| Formula | Space group | Case | Theory | Remark | Average electron effective mass [m₀] |
|---|---|---|---|---|---|
| ZnCu2Pb2O2S2 | I4/mmm | - | r²SCAN | - | 0.46 |
| α-tungsten(VI) chloride | - | under 4.5 GPa pressure | HSE06+D3 | doubtful | 1.05 |